First-principles data

r2SCAN meta-GGA run on Cs2SrOsO6 in Fm-3m finished: lowest optical phonon frequency at Γ (imaginary shown as negative) = 86.70 cm-1
DFT (PBEsol) run on La6Sb3Se2S in C2/m, uniaxially strained by -3% along [010] finished: lowest optical phonon frequency at Γ (imaginary shown as negative) = 59.04 cm-1
DFT (PBEsol) run on Pb2SnSe2Te in P-3m1 finished: lowest optical phonon frequency at Γ (imaginary shown as negative) = 23.56 cm-1
DFT (PBEsol) run on pyrochlore Lu2V2O7 in Fd-3m, at 9 GPa finished: lowest optical phonon frequency at Γ (imaginary shown as negative) = -314.3 cm-1
HSE06 hybrid DFT run on Hf2ZrRh in P4/mmm, uniaxially strained by -0.8% along [110] finished: lowest optical phonon frequency at Γ (imaginary shown as negative) = 78.02 cm-1
PET-MAD-S 1.6+D3(BJ) (machine-learned potential) run on CdAt2 in R-3m, pressurized to 0.5 GPa finished: lowest optical phonon frequency at Γ (imaginary shown as negative) = 41.61 cm-1
HSE06 hybrid DFT run on Ba3GaO in Pm-3m finished: lowest optical phonon frequency at Γ (imaginary shown as negative) = 31.48 cm-1
DFT-LDA run on Zr3S3Se2Te in P3m1 finished: lowest optical phonon frequency at Γ (imaginary shown as negative) = 24.65 cm-1
r2SCAN meta-GGA run on Ca2NBr in R3m finished: lowest optical phonon frequency at Γ (imaginary shown as negative) = 88.06 cm-1, mean phonon thermal conductivity κ_ph at a temperature of 300 K = 5.178 W m⁻¹ K⁻¹, in-plane (⊥ c) lattice thermal conductivity at 300 K = 6.320 W m⁻¹ K⁻¹, phonon thermal conductivity along the c-axis at 300 K = 2.894 W m⁻¹ K⁻¹, κ_l,avg (300 K, no isotope scattering) = 5.247 W m⁻¹ K⁻¹
HSEsol+SOC run on Cs2GeP2 in Ibam, -2.4% biaxial strain in the (100) plane finished: lowest optical phonon frequency at Γ (imaginary shown as negative) = 42.54 cm-1
HSE06 hybrid DFT run on RuAu in P4/nmm, at the lattice parameters of NiAu (remark: doubtful: it relaxed to a cell whose proportions differ from the given one's by over 8%) finished: lowest optical phonon frequency at Γ (imaginary shown as negative) = 93.73 cm-1
DFT (PBEsol) run on LaAuInGa2 in Imm2 finished: lowest optical phonon frequency at Γ (imaginary shown as negative) = 47.09 cm-1, electron-phonon coupling parameter = 0.332, electron mean free path at 300 K = 10.12 nm
r²SCAN+D3(BJ)-ATM run on hexagonal delafossite ScCuO2, uniaxially strained by -2% along [1-100] finished: lowest optical phonon frequency at Γ (imaginary shown as negative) = 50.95 cm-1, relative permittivity ε_r (electronic contribution, averaged over directions) = 5.553, directionally averaged long-wavelength refractive index = 2.357
DFT (PBEsol) run on Sn2GeSi5 in Cmm2 finished: lowest optical phonon frequency at Γ (imaginary shown as negative) = 60.94 cm-1
DFT (PBEsol) run on α-Sr2VO4, under biaxial strain of +1.6% in the (100) plane finished: lowest optical phonon frequency at Γ (imaginary shown as negative) = 117.5 cm-1
PET-OMAD-S (machine-learned potential) run on GaAlAsSb in Pmc21 finished: lowest optical phonon frequency at Γ (imaginary shown as negative) = 47.52 cm-1, mean phonon thermal conductivity κ_ph at a temperature of 300 K = 22.30 W m⁻¹ K⁻¹, κ_l,avg (300 K, no isotope scattering) = 22.61 W m⁻¹ K⁻¹